Calculated properties

## orthorhombic CaSO$_{4}$(010)/cubic CsPbF$_{3}$(100)
r2SCAN+rVV10 results
work of separation: 0.50 J/m²
shortest distance across: 2.20 Å
interface dipole: 1.39 eV

## I4/mmm Sr3Ti2O7(001) on P-4m2 InGaSb2(001) [zincblende (100)]
r2SCAN+rVV10 with HSE06 band edges results
valence offset (film less substrate): -3.26 eV
conduction offset (film less substrate): 0.08 eV

## hexagonal LiO(11$\bar{2}$0)/cubic ZnTe(110) heterojunction
r2SCAN+rVV10 with HSE06 band edges results
valence offset (film less substrate): -2.39 eV
conduction offset (film less substrate): -0.07 eV

## PtSi(110)/Si$_{0.5}$Ge$_{0.5}$(111) interface with B substituted for Ge or Si, 0.63×10¹⁴ per cm²
r2SCAN results
remark: an idealized interface; this method failed its lab check
segregation energy (from the interior of Si0.5Ge0.5): -0.51 eV
segregation energy (from the interior of PtSi): -0.94 eV